DFT results

Formula & Symmetry & Case & Functional & Remark & Result \\
\hline
amorphous gallium zinc oxide with an atomic Ga:Zn ratio of 2:1 & - & O atom (bonded to 3 Ga at 1.85 to 1.89 Å), defect-free, quenched sample 2 & r2SCAN with semicore states & such values missed their lab check; a learned potential made the glass & ¹⁷O C_Q 6.27 MHz \\
first-formed intermediate in the aqueous reaction of H$_2$SO$_4$ with the SiO$_2$ model cluster Si(OSiH$_3$)F$_2$-OSiH$_3$ that cleaves the silicon–oxygen bond & - & 3 further explicit waters, etchant at 1 mol/L, its parts already together, associative path; at this point: adduct & ωB97M-V/SMD//B3LYP-D4 & - & Wiberg bond index of the Si–O bond to the leaving group 0.71; IAO charge on the central Si atom 1.96 e; intrinsic atomic orbital (IAO) charge of the departing oxygen -1.02 e \\
reaction (Cp)* → cyclo[CCHCHCHCH]* + H* on Si-terminated CoSi2(111) precovered with 16.1 Si per nm² & - & 1.12 nm² cell & rev-vdW-DF2 & this method missed its lab check on clean surfaces' barriers; the barrier may be too high, as the path starts above the reactants' lowest state & forward barrier E$_a$,fwd, referenced to the adsorbed reactant 1.54 eV; reverse activation barrier from the separately adsorbed products 1.18 eV; change in apparent activation energy relative to the clean surface, both measured from the gas phase 0.40 eV \\
gaseous MgCl(SMe)⁺ & - & doublet, cation of: chloro(methanethiolato)magnesium & ωB97X-D3(BJ) & - & vibrational zero-point energy 1.073 eV; lowest harmonic wavenumber ν̃_min 29 cm^-1; ω$_{max}$ (harmonic) 3193 cm^-1 \\
reaction Mo(C6H6)* → Mo(cyclo[CCHCHCHCHCH])* + H* on Si-terminated tetragonal MoSi2(112) & - & - & r2SCAN+rVV10//rev-vdW-DF2 & the same calculation in rev-vdW-DF2 missed its lab check & forward barrier E$_a$,fwd, referenced to the adsorbed reactant 2.02 eV \\
an isolated pair of neutral Cu and Tc atoms & - & lowest electronic state found, head-on collision, by centre-of-mass energy & scalar-relativistic LDA & not checked against measurements & minimum approach distance at an energy of 1000 eV 0.605 Å; minimum approach distance at an energy of 3000 eV 0.4304 Å \\
V_OH defect (one H inside an O vacancy) in a-In-Ga-Zn-O with In:Ga:Zn = 1:3:6 & - & charge +1, with H bonded to Zn at 1.67 Å, Zn at 1.74 Å, and 2.83 Å from the nearest O & DFT (r2SCAN) & a learned potential made the glass; this method's wavenumbers just missed their lab check & highest harmonic vibrational frequency of H 1442 cm^-1; net Bader charge of H -0.44 e \\
germanium & Fd$\bar{3}$m, cubic & Ge primary knock-on atom (PKA), bonded to 4 Ge, 144-atom cell at 0 K, kicked along [-1 -0.32 -0.49], 54° from pointing at a bonded neighbour, on a line that passes 0.6 Å from the Ge atom 4.7 Å ahead, one trajectory after a recoil of 14.3 eV & RPBE on r2SCAN geometries & not checked against measurements & trajectory's peak potential energy above that of the defect-free crystal 10.38 eV \\
h-BN-like bulk Al$_{0.67}$Sc$_{0.33}$N (layers kept flat) with 6.25% of the cations replaced by Zn and 2.08% of the N atoms removed for charge compensation & - & stress-free, one quasi-random Al29Sc16Zn3N47 cell & DFT-PBEsol & not checked against measurements & lattice constant a 3.450 Å; unit-cell parameter c 4.274 Å \\
wurtzite CoO(0001) with 5.7 bridging OH per nm² (a model of native cobalt oxide) & - & inhibitor layer of aniline (bound by aniline + OH* → C6H6N* + H2O), 1.40 nm² cell & r2SCAN+rVV10 & this method missed its lab check on layers' densities and losses & θ$_{sat}$, until sites run out or further molecules gain over 0.5 eV less than the first 3.6 molecules per nm² \\
a free-standing (011) film of 8 cation layers cut from polar orthorhombic (Pca21) ZrO2 & - & polar axis c, at -1.5% biaxial strain, bare, faces named by its polarization as cut & r2SCAN+rVV10 & not checked against measurements; the film left that phase as it relaxed, and what it became depends on the search & ⟨M–O⟩ bond length of 3-coordinated O at the negative polar (P⁻) termination 2.14 Å; ⟨q$_{Bader}$⟩ of O bound to 3 cations at the P− face -1.32 e \\
underdense amorphous InGaZnO$_4$ of density 5.24 g/cm³ & - & O atom (bonded to 2 Ga and 1 Zn; 2.99 Å from the defect) at an O vacancy holding two H (charge +2; as one H on metal and a hydroxyl; the missing O was bonded to 2 In and 2 Zn; nearest metals In at 2.0 Å, In at 2.2 Å, Zn at 2.2 Å, Zn at 2.3 Å and Ga at 3.4 Å) & DFT (r2SCAN) & not checked against measurements; a learned potential made the glass; without the cell's charged background, about 0.2 eV higher per unit of positive charge; with the core hole its sign may differ & O 1s XPS binding energy shift (initial-state approximation) referenced to the mean of all O sites in the defect-free film -0.39 eV; initial-state ΔBE(O 1s) vs. the same atom without the defect 0.22 eV \\
carbon-depositing step CH$_2$C* → CH$_2$* + C* on mixed aluminum/nickel-terminated NiAl(110) & - & - & rev-vdW-DF2 & - & C–C distance at the transition state (breaking bond) 2.12 Å; ν$_{imag}$ of the transition state (magnitude, slab frozen) 373 cm^-1; net adsorbate charge at the transition state from Bader analysis -2.18 e; ZPE(TS) − ZPE(reactant state) -0.08 eV \\
Ru(0001) (clean surface) & - & reaction Ru(chd)(CO)3 → C9H7O3Ru* + H* (by C-H scission; Ru(chd)(CO)3 = tricarbonyl(1,3-cyclohexadiene)ruthenium) at a full inhibitor layer of acetylacetone (enol) (bound by Hacac → C5H7O2* + ½ H2; 2.5 per nm²), 1.57 nm² cell & r2SCAN+rVV10 & the inhibitors move aside, over an unknown barrier & reacting C···H separation at the transition state 1.63 Å; reacting H···Ru separation at the transition state 2.32 Å; reacting C···Ru separation at the transition state 2.36 Å \\
amorphous In-Ga oxide (In:Ga = 3:1) & - & O atom (bonded to 4 In; 2.38 Å from the defect) at an O vacancy (charge +2; the missing O was bonded to 4 In; nearest metals In at 2.3 Å, In at 2.3 Å, In at 2.5 Å, In at 3.0 Å and In at 3.2 Å) & LAK on r2SCAN geometries & such values missed their lab check; a learned potential made the glass; includes a lasting rearrangement of the glass & ¹⁷O C_Q 2.78 MHz \\
gas-phase dissociative electron attachment e⁻ + W(O)Me → WO + CH3⁻ & - & - & PBE0-D3(BJ)//ωB97X-D3(BJ) & not checked against measurements; a ground state's spin is unsure & thermodynamic threshold energy at 0 K 2.99 eV \\
H-terminated Si(100)-(2×1) with one H per dimer atom & - & reaction Si-H* + SiMe3Cl → Si-SiMe3* + HCl (ligand exchange on a hydrogen-ended surface), 1.18 nm² cell & ωB97M-V//r2SCAN+rVV10 with a CCSD(T) cluster correction & not checked against measurements & surface reaction barrier from the adsorbed reactant, E$_{act}$ 2.08 eV; ΔE$_{TS}$ with reactants at infinite separation as reference 1.70 eV; E$_b$,rev referenced to the adsorbed products 1.00 eV; overall energy barrier including desorption (largest rise from any state to a later one) 2.08 eV \\
non-crystalline Al$_2$O$_3$ with 7.2 surface OH groups per square nanometer & - & tricarbonyl(trimethylenemethane)ruthenium adsorbed on a full inhibitor layer of ethanol (bound by EtOH + OH* → C2H5O* + H2O; 5.4 per nm²), 1.11 nm² cell & r2SCAN+rVV10 & not checked against measurements; one patch of a glass that a learned potential made; the slab has a lower form & ΔE$_{ads}$ for the molecularly adsorbed state (negative = stable) -0.57 eV \\
amorphous phase of In-Ga-Zn-O with 1:3:2 cation stoichiometry & - & Ga atom (neighbours O at 1.86, 1.87, 1.92 and 1.96 Å; nearest metal Ga at 2.87 Å; 2.26 Å from the defect) at an O vacancy (charge +2; the missing O was bonded to 1 In and 2 Ga; nearest metals Ga at 2.3 Å, In at 2.3 Å, Ga at 2.8 Å, Ga at 3.2 Å and Ga at 3.2 Å) & HSE06 on r2SCAN geometries & such values missed their lab check; a learned potential made the glass & ⁷¹Ga quadrupolar coupling constant C_Q 58.3 MHz; EFG tensor asymmetry 0.08 \\
N(CH$_3$)$_3$ transfer from adsorbed AlH$_3$(N(CH$_3$)$_3$) to the Mo(110) surface (leaving adsorbed AlH$_3$) & - & - & rev-vdW-DF2 & this method puts whole depositions too far uphill & ΔE$_r$ (each adsorbed species calculated separately) 0.57 eV \\
gaseous cyclo[CH(CH(CH3)2)CH2CH2CH(CH3)CH2CH2] & - & 10 Pa in 100 Pa of N2 & unimolecular rate theory on ωB97M(2)//PBE0-D3(BJ) & the same calculation in ωB97M-V missed its lab check on main-group rates; faster routes may be missing & log10 of the upper-bound overall first-order rate of one-step unimolecular decomposition in s⁻¹ at 100 °C -28.4; log10 of the upper-bound overall first-order rate of one-step unimolecular decomposition in s⁻¹ at 200 °C -17.8; log10 of the upper-bound overall first-order rate of one-step unimolecular decomposition in s⁻¹ at 300 °C -10.9; log10 of the upper-bound overall first-order rate of one-step unimolecular decomposition in s⁻¹ at 400 °C -6.1; temperature at which the maximum estimate of the total one-step unimolecular dissociation rate reaches 0.01 s⁻¹ 515 °C \\
gaseous FeI2(CO)4⁻ & - & doublet, anion of: tetracarbonyldiiodoiron & ωB97X-D3(BJ) & - & shortest central atom–ligand distance d(Fe–I) 2.935 Å; max. central atom-ligand distance d(Fe-I) 3.105 Å; r(Fe-C) (center to ligand) 1.856 Å; smallest C–Fe–C bond angle 90 degrees; max. bond angle C-Fe-C 179 degrees; minimum C-Fe-I angle 89 degrees \\
a-HfO$_2$/a-Al$_2$O$_3$ stack & - & O atom (bonded to 1 Al at 1.70 Å and 1 Hf at 1.90 Å with an angle of 148°; 5.2 Å from the defect's centre; 0.6 Å into the amorphous Al2O3 from the interface) at interstitial H (charge -1; 0.1 Å into the amorphous HfO2 from the interface) in a stack & PBEsol ΔSCF on HSE06 geometries & atoms' shifts narrowly missed their lab check; one small model of the interface; includes a wider rearrangement of the stack; the band offset between the layers probably has the wrong sign & core-level shift (CLS) of O 1s from its mean binding energy inside the pristine (defect-free) amorphous HfO$_2$ 0.02 eV; initial-state O 1s CLS vs. the mean line of the defect-free a-HfO$_2$ interior -0.49 eV; ΔBE(O 1s), final-state component, w.r.t. avg. BE inside defect-free a-HfO$_2$ 0.51 eV \\
the aqueous conversion of [Ca(HO2)(H2O)6]⁺ (dodecahedral, singlet, ligand bound by 1 O and 1 OH, protonated at coordinated O) to [Ca(HO2)(H2O)7]⁺ (dodecahedral, singlet, ligand bound by 1 OH, protonated at coordinated O) & - & balanced by liquid water; ligand, in any protonation state: peroxide & ωB97M-V/SMD//B3LYP-D4 with 12 explicit outer waters and a learned potential's vibrations & not checked against measurements; unsure by about 10 kJ/mol & ΔG⦵ at 25 °C 12.0 kJ mol⁻¹ \\
wurtzite-structure GaN containing 8.33 at.% zinc and 8.33 at.% silicon relative to total cations & - & (0001) film at +2% biaxial strain, one quasi-random Ga40Zn4Si4N48 cell, single domain & DFT (r2SCAN) & the same calculation in r2SCAN+rVV10 missed its lab check & piezoelectric modulus d$_{33}$,f of a laterally clamped film along the surface normal 2.64 pm/V \\
AlN(0001) (initially 0.75 ML NH$_2$ + 0.25 ML NH$_3$ filling the Al top sites) with 3.0 Br atoms per nm² in place of NH$_2$ & - & 1.00 nm² cell & r2SCAN+rVV10 & a rebuilt layer, which a real surface needn't reach; the polar slab has an unscreened field & n$_{bb}$,broken per simulation cell 3 \\
monoclinic P21/c Hf$_{0.5}$Zr$_{0.5}$O$_2$ doped with 6.25% Ce on the cation sites & - & stress-free, one quasi-random Hf15Zr15Ce2O64 cell & DFT-PBEsol & not checked against measurements & one third of the trace of the optical dielectric tensor 5.27 \\
adsorbed Cl atom on O-precovered Ir(111), O precoverage 5.8 × 10¹⁴ cm⁻² & - & 1.03 nm² cell & rev-vdW-DF2 & - & shortest adsorbate-to-substrate Cl–Ir bond distance 2.31 Å \\
one Cr atom on free-standing monolayer 1H-MoSe2 with two neighbouring empty Se columns & - & - & RPBE on r2SCAN+rVV10 geometries & not checked against measurements; assumes that the spin changes freely; leaving the opening costs more & out-of-plane migration barrier through the layer from the landing site 0.21 eV; through-sheet diffusion barrier from the deepest site 0.32 eV \\
the aqueous conversion of [Bi(H2O)8]³⁺ (square antiprismatic, singlet) to [Bi(H2O)9]³⁺ (tricapped trigonal prismatic, singlet) & - & balanced by liquid water & PBE0-D3(BJ)/SMD//B3LYP-D4 with no outer waters & not checked against measurements & ΔG⦵ at 25 °C 6.5 kJ mol⁻¹ \\
dissociation of adsorbed Al(N(CH$_3$)$_3$) into adsorbed Al and adsorbed N(CH$_3$)$_3$ on Al/Ir-terminated IrAl(110) & - & - & rev-vdW-DF2 & this method puts whole depositions too far uphill & ΔE$_r$ (each adsorbed species calculated separately) 0.47 eV \\
[Fe(NCS)(H$_2$O)$_5$]²⁺(aq) & - & octahedral, sextet, ligand bound by 1 N; ligand, in any protonation state: thiocyanate & B3LYP-D4/C-PCM with no outer waters & - & O-H bond distance (most positive H) 0.973 Å; ZPE correction 352.3 kJ mol⁻¹; coordination number of the Fe center 6 \\